Q: What does PBEsol+D3(BJ) give for a neutral magnesium interstitial (Mg_i) in magnesium oxide [Pm-3n, cubic] (24-atom cell, Mg-rich growth conditions)?
A: The defect formation energy is 1.43 eV.

Q: What does PET-MAD-S 1.6 (machine-learned potential) give for neutral fluorine at an interstitial site (F_i) in Si2CGe [P-4m2, tetragonal] (32-atom cell, μi = μi(pure element))?
A: The defect formation energy is -1.75 eV.

Task: estimate the MACE-MPA-0+D3(BJ) (machine-learned potential) result for a neutral silicon vacancy (VSi) (site 1 of 4) in SnSi4C5 [P3m1, trigonal] (30-atom cell, μi = μi(pure element)).
Answer: defect formation energy 5.80 eV

Q: What does LDA give for a neutral tantalum-on-scandium antisite defect (TaSc) in wolframite-type scandium tantalate [P2/c, monoclinic] (24-atom cell, μi = μi(pure element)) (remark: doubtful: it includes the strain energy of another functional's geometry)?
A: The defect formation energy is 4.62 eV.

Task: estimate the rVV10 result for a neutral titanium-on-tantalum antisite defect (TiTa) in Ti-Ta-Re compound TiTaRe2 [Fm-3m, cubic] (32-atom cell, μi = μi(pure element)) (remark: doubtful: it includes the strain energy of another functional's geometry).
Answer: defect formation energy -0.01 eV

Task: estimate the r2SCAN result for a neutral carbon vacancy (VC) in TiNbC (titanium niobium carbide) [P3m1, trigonal] (27-atom cell, μi = μi(pure element)).
Answer: defect formation energy 2.50 eV

Q: What does LDA give for a neutral niobium-on-tellurium antisite defect (NbTe) in NbWSe3Te [P3m1, trigonal] (24-atom cell, μi = μi(pure element)) (remark: doubtful: it includes the strain energy of another functional's geometry)?
A: The defect formation energy is 1.93 eV.

Q: What does LDA give for a neutral phosphorus interstitial (P_i) in In4N3P [P-43m, cubic] (32-atom cell, μi = μi(pure element)) (remark: doubtful: it includes the strain energy of another functional's geometry)?
A: The defect formation energy is 1.27 eV.